- MnNi4Ge (space group C2/m): GGA-PBEsol E$_{f}$ -0.20 eV/atom
- CaCu$_{4}$P$_{2}$ (space group P4$_{2}$/mnm): SOGGA (remark: doubtful: it includes the strain energy of another functional's geometry) E$_{f}$ -0.49 eV/atom
- SrCo$_{2}$N$_{2}$ (space group I4/mcm): MACE-MPA-0 (machine-learned potential) E$_{f}$ -0.33 eV/atom
- Ni$_{12}$Sn$_{3}$Bi (space group P4/mmm): LDA E$_{f}$ -0.05 eV/atom
- InGaAl2O6 (space group C2/c): MACE-MPA-0+D3(BJ) (machine-learned potential) E$_{f}$ -2.50 eV/atom
- IrSn$_{2}$ (space group Fm-3m): r2SCAN+SOC E$_{f}$ -0.28 eV/atom
- LaPd4Ge2 (space group P42/mnm): MS-B86bl (remark: doubtful: it includes the strain energy of another functional's geometry) E$_{f}$ -0.81 eV/atom
- Ni$_{7}$PdAu$_{6}$Al$_{2}$ (space group C2): PET-OMat-S (machine-learned potential) E$_{f}$ -0.16 eV/atom
- MgCdHf$_{2}$Pt$_{3}$ (space group Pm): HSE E$_{f}$ -0.92 eV/atom
- Y7Ni2Se2 (space group Imm2): SOGGA (remark: doubtful: it includes the strain energy of another functional's geometry) E$_{f}$ -0.80 eV/atom
- Cs$_{4}$Pd$_{2}$Te$_{3}$Se (space group Pm): r²SCAN E$_{f}$ -0.99 eV/atom
- Ni$_{5}$Ga$_{4}$Al (space group P4/mmm): MACE-MPA-0 (machine-learned potential) E$_{f}$ -0.43 eV/atom